Calculated properties

| Compound | Case | Method | Remark | Result |
|---|---|---|---|---|
| α-quartz SiO2(0001) with 9.7 geminal silanols per nm² | reaction O-H* + SiMe3(NMe2) → O-SiMe3* + HNMe2 (first ligand exchange), surface cell area 1.44 nm² | rev-vdW-DF2//r2SCAN+rVV10 | r2SCAN+rVV10 missed its lab check on barriers | activation energy from the adsorbed state 0.50 eV; E$_{TS}$ − E(separated reactants) -0.25 eV; reverse reaction barrier relative to the adsorbed product state 0.81 eV; effective energy barrier including the desorption step (largest climb from any state to any later state) 0.50 eV |
| silicon (100)-(2×1) surface in which every dimer carries one OH group and one hydrogen atom (OH always on the same side of the row) | reaction O-H* + SiMe3(NMe2) → O-SiMe3* + HNMe2 (SiMe3(NMe2) = (dimethylamino)trimethylsilane), 1.18 nm² surface unit cell | rev-vdW-DF2//r2SCAN+rVV10 | r2SCAN+rVV10 missed its lab check on barriers | activation barrier from the adsorbed state 0.55 eV; energy of the transition state with respect to the separated reactants -0.26 eV |